Task: estimate the HSE06 result for a tin vacancy in rutile SnO2 (charge -1, spin 1/2, about C1 symmetry, nucleus: O with 1 O at 1.31 Å and 1 Sn at 2.39 Å, part of the defect and with the most spin) (remark: the state is in doubt).
Answer: net p spin on the atom (in its PAW sphere) 0.509 electrons

Q: What does PBEsol on HSE06 geometries give for an aluminum–zinc defect pair (Al_{Ga}–Zn_{Ga}) in InGaZnO4 (space group P2/m) (Ga and Zn ordered in rows, charge 0, spin 1/2, about Cs symmetry, nucleus: O with 1 Al at 1.93 Å and 3 Zn at 1.99 to 2.00 Å, 2.51 Å from the atom with the most spin)?
A: The isotropic ¹⁷O hyperfine coupling a is -6.71 MHz, the axial ¹⁷O hyperfine coupling b (A∥ = a + 2b) is -16.9 MHz, the quadrupole coupling eQVzz/h of ¹⁷O is -2.68 MHz and the net spin on the atom (in its Voronoi cell) is 0.103 electrons.

Q: What does PBEsol ΔSCF on r2SCAN+rVV10 geometries give for a Cl atom (in BCl2; bonded to B; accepting an H bond from O; one of 2 alike) of the adsorbed product of the step O-H* + BCl3 → O-BCl2* + HCl on hydroxyl-terminated α-Al2O3(0001) at a bridging OH coverage of 15.3 nm⁻² (adsorbate coverage of 0.73 per nm²) (remark: not checked against measurements; the product may have lower forms)?
A: The core-level Cl 2p3/2 binding-energy shift (relative to Cl bonded to B in gaseous BCl3) is -2.05 eV.

Q: What does harmonic transition-state theory on rev-vdW-DF2 give for the reaction Ru(CH2CHCHCH2)(PhEt)* → Ru(PhEt)* + CH2CHCHCH2* on Ru(0001) precovered with 7.5 H per nm² (1.59 nm² cell, PhEt: ethylbenzene) (remark: this method missed its lab check on clean surfaces' barriers; the barrier may be far too high, as the path may not begin at the reactant's lowest pose; DFT didn't follow the whole path; may be too fast, as any rise to the separated fragments isn't counted)?
A: The log10 of the forward rate constant in s⁻¹ (200 °C) is 2.1, the log10 of the forward rate constant in s⁻¹ (300 °C) is 3.9, the log10 of the forward rate constant in s⁻¹ (400 °C) is 5.2 and the log10 of the reaction probability per collision from the gas (300 °C, if the layer doesn't block it) is 0.0.

Task: estimate the r2SCAN result for an O atom (bonded to 2 In and 1 Ga; 3.16 Å from the defect) at an O vacancy (charge +2; the missing O was bonded to 1 In and 2 Ga; nearest metals In at 1.9 Å, Ga at 2.0 Å, Ga at 2.1 Å, In at 3.3 Å and In at 3.4 Å) in amorphous ternary oxide containing indium and gallium in a mole ratio of 1 to 2 (remark: not checked against measurements; a learned potential made the glass; includes a lasting rearrangement of the glass; without the cell's charged background, about 0.2 eV higher per unit of positive charge; with the core hole its sign may differ).
Answer: initial-state O 1s binding-energy shift (relative to its element's mean in the defect-free film) -0.12 eV and initial-state O 1s binding-energy shift (relative to the same atom without the defect) 0.25 eV

Q: What does r2SCAN+rVV10 give for a shorted BaTiO3-based FeCAP (P4mm phase, (001) orientation) with Pt(001) electrodes (abrupt interfaces, fcc Pt metal strained to match a single-domain, BaO-terminated film of 17 cation planes, biaxial film strain -1%) (remark: this method missed its lab check; includes any change in the interface's bonding)?
A: The change in the electron barrier on polarization switching (pointing away from the electrode minus toward it) is -0.46 eV, the change in the electron barrier on polarization switching (pointing away from the electrode minus toward it, scaled to a thick film) is -0.42 eV and the effective screening length is -0.047 Å.

Task: estimate the rev-vdW-DF2 result for the reaction Mo((CH3)3CN)2(N(CH3)2)2* → Mo(CH3C(CH2)(CH3)N)((CH3)3CN)(N(CH3)2)2* + H* on Mo(110) precovered with 1.7 N(CH3)2 per nm² (1.75 nm² of surface per periodic cell).
Answer: C-H distance in the transition state (breaking bond) 1.55 Å, magnitude of the transition state's imaginary frequency (rigid slab) 1091 cm-1, net Bader charge on the adsorbate in the transition state -1.73 e and zero-point correction to the forward barrier -0.17 eV

Task: estimate the r2SCAN-D4//ωB97X-D3(BJ) result for gaseous GeMe2(vinyl) (name: dimethyl(vinyl)germanium) (remark: not checked against measurements).
Answer: vertical ionization energy 7.16 eV, adiabatic ionization energy 6.32 eV, vertical electron affinity 0.64 eV, adiabatic electron affinity 1.26 eV and anion vertical detachment energy 1.78 eV

Q: What does r2SCAN-D4//ωB97X-D3(BJ) give for dissociative electron attachment to gas-phase HOCl yielding ClO⁻ + H (remark: not checked against measurements)?
A: The thermochemical threshold energy at 0 K is 1.70 eV.

Q: What does r2SCAN+rVV10 give for a C atom (in C10H10Co2O4; bonded to C and 2 Co, and to 3 Rh of the surface) of reacted dicobalt hexacarbonyl tert-butylacetylene (split into C10H10Co2O4 (on Rh) and 2 × CO (on Rh)) on clean Rh(111) surface (adsorbate coverage of 1.01 per nm²) (remark: other products may be lower)?
A: The bond length C-C is 1.38 Å, the shortest bond length C-Co is 2.09 Å, the longest bond length C-Co is 2.24 Å, the shortest bond length C-Rh (to the surface) is 1.96 Å, the longest bond length C-Rh (to the surface) is 2.16 Å and the height above the adsorbate-free surface's top heavy atom is 1.4 Å.

Q: What does r2SCAN give for polar orthorhombic (Pca21) ZrO2 with Sn on 18.8% of the cation sites (unstressed, one Zr26Sn6O64 special quasi-random structure, single-domain, long axis labelled 1, positive 3 along the polarization relative to the fluorite parent phase) (remark: not checked against measurements; uncertain, as one strain is very soft)?
A: The piezoelectric constant d33 is -5.3 pm/V, the piezoelectric constant d31 is -20.5 pm/V, the piezoelectric constant d32 is -1.0 pm/V, the piezoelectric constant d15 is -12.4 pm/V and the piezoelectric constant d24 is 5.6 pm/V.

Q: What does transition-state theory on ωB97M-V//r2SCAN+rVV10 give for the reaction WCl4* + H2 → WHCl3* + HCl on amorphous Si3N4 with 4.3 NH2 and 4.3 NH per nm², carrying the product of N-H* + WCl5 → N-WCl4* + HCl (1.16 nm² cell, gas at 10 Pa) (remark: not checked against measurements; its edge-sharing tetrahedra may be unusually reactive; one patch of a glass that a learned potential made; the slab has a lower form)?
A: The Arrhenius activation energy of the reaction from the adsorbed state (250 °C) is 1.38 eV, the log10 of the rate constant of the reaction from the adsorbed state in s⁻¹ (250 °C) is -2.8, the log10 of the reverse rate constant in s⁻¹ (250 °C) is 6.8, the Arrhenius activation energy of desorption of the gaseous product (250 °C) is 0.30 eV, the log10 of the rate constant of desorption of the gaseous product in s⁻¹ (250 °C) is 12.2 and the log10 of the reaction probability per collision (250 °C) is -15.8.

Q: What does r2SCAN+rVV10 give for one HF molecule in amorphous organosilicate dielectric (SiCOH) with a CH2 bridge fraction of 0.25 (model composition Si32C16O48H32) (lowest-energy interstitial site of one cell, centre 2.03 Å from the nearest pristine host atom, shortest contact with the host H···O 1.55 Å) (remark: not checked against measurements; the glass is a bond-switching model)?
A: The solution energy (from the free gas, negative if bound) is -0.58 eV and the zero-point correction to the solution energy is 0.07 eV.

Task: estimate the transition-state theory on r2SCAN+rVV10 result for (benzene)(1,3-cyclohexadiene)ruthenium adsorbed on Si(100)-(2×1):H with one H per dimer atom (cell footprint 1.18 nm²) (remark: not checked against measurements).
Answer: Arrhenius activation energy of molecular desorption (250 °C) 0.47 eV, log10 of the prefactor of molecular desorption in s⁻¹ (250 °C) 17.3, log10 of the rate constant of molecular desorption in s⁻¹ (150 °C) 11.7 and log10 of the rate constant of molecular desorption in s⁻¹ (250 °C) 12.8

Task: estimate the rev-vdW-DF2 result for an ordered monolayer of the silanetriol C4H12O3Si (O-H* + R-Si(OH)3 → O-Si(OH)2R* + H2O, R = butyl) on hydroxylated α-cristobalite SiO2(101) with 4.9 OH/nm² as single silanols (4.9 × 10¹⁴ molecules/cm², 2 per cell) (remark: this kind of calculation missed its lab check; such changes were mostly too negative; the silanes aren't cross-linked).
Answer: change in work function on coating (the step in the vacuum level, with no band bending) -0.16 eV

Q: What does ωB97M-V//ωB97X-D3(BJ) give for the gas-phase dissociative ionization e⁻ + TiCl4(OMe2) → TiCl3(OMe2)⁺ + Cl + 2 e⁻ (remark: not checked against measurements)?
A: The thermochemical threshold energy at 0 K is 10.28 eV.

Q: What does ωB97M-V//ωB97X-D3(BJ) give for the dissociative attachment process e + FeBr(CO) → Br⁻ + Fe(CO) in the gas phase (remark: not checked against measurements; a ground state's spin is unsure)?
A: The thermochemical threshold energy at 0 K is 1.13 eV.

Task: estimate the RPBE result for Ta_6 on clean distorted-cubic TaN(100) (most stable structure located, not reacted with the substrate) (remark: the same calculation in r2SCAN+rVV10 missed its lab check; rests on an intact structure that is metastable against reacting with the surface; a soft, vacancy-free slab, unlike the real crystal).
Answer: binding energy per atom against isolated adatoms (positive if bound) 1.81 eV, energy to detach one atom as an isolated adatom 2.68 eV, energy per atom relative to the bulk metal 1.34 eV, binding energy per atom against free atoms (positive if bound) 6.13 eV and energy to split into adsorbed clusters of 3 and 3 atoms 3.67 eV

Task: estimate the HSE06 on r2SCAN geometries result for a Ga atom (neighbours O at 1.87, 1.91, 1.96 and 2.02 Å; H at 1.75 Å; nearest metal Ga at 2.95 Å; 1.75 Å from the defect) at an O vacancy holding one H (charge 0; as H on metal; the missing O was bonded to 3 Ga; nearest metals Ga at 1.3 Å, Ga at 1.7 Å, Ga at 2.8 Å, Ga at 3.3 Å and Ga at 3.5 Å) in amorphous Ga-Zn oxide (Ga:Zn = 5:1) (remark: a learned potential made the glass; this form is never the stable one in HSE06).
Answer: net s spin on the atom (in its PAW sphere) 0.041 electrons, net p spin on the atom (in its PAW sphere) 0.042 electrons and net d spin on the atom (in its PAW sphere) 0.011 electrons

Q: What does rev-vdW-DF2 give for Ti(NH3)Cl3 adsorbed on N/Ti-terminated TiN(100)?
A: The net Bader charge on the adsorbate is -0.39 e, the work function change on adsorption (one adsorbate per 1.07 nm²) is 0.31 eV and the highest harmonic wavenumber of the adsorbate is 3411 cm-1.

Q: What does one-shot HSE06 on r2SCAN+rVV10 orbitals and geometries give for a free-standing (001) slab of polar orthorhombic (Pca21) ZrO2 with 6 cation layers (polar axis c, with 1 × (O added as a peroxide) on each face per 27 Å² cell, faces named by its polarization as cut) (remark: not checked against measurements)?
A: The energy of the crystal that it was cut from relative to the bulk monoclinic (P21/c) phase is 62.4 meV per cation.

Task: estimate the TASK on r2SCAN geometries result for 4H-SiC (space group P6₃mc) in which Te replaces 2.08% of the C atoms (1.0×10²¹ cm⁻³) (periodic array of neutral dopants, site beside 4 Si (hexagonal), at the undoped r2SCAN lattice, site symmetry m, no spin-orbit coupling) (remark: not checked against measurements; another form is close in energy, and other methods may prefer it).
Answer: calculated mean energy of the impurity band in the gap (above the valence band edge) 2.04 eV, calculated bottom of the impurity band in the gap (above the valence band edge) 1.62 eV, calculated top of the impurity band in the gap (above the valence band edge) 2.17 eV, filling of the impurity band in the gap 100 %, share on Te of the impurity band in the gap 5 % and share on Te's neighbors of the impurity band in the gap 24 %

Task: estimate the r2SCAN+rVV10 result for the potassium interstitial in alpha-GeTe (remark: the guest may have taken a host atom's site).
Answer: Bader charge of the K atom (defect charge +1) 0.73 e

Q: What does r2SCAN+rVV10 give for freestanding 1T-SnS2 monolayer with one Li adatom (remark: a shallow level, mostly set by the cell's size; depends on the cell's size; such values missed their lab check)?
A: The transition level above valence band (+1/0) is 1.55 eV, the transition level below conduction band (+1/0) is 0.40 eV and the transition level relative to the vacuum level (+1/0) is -5.56 eV.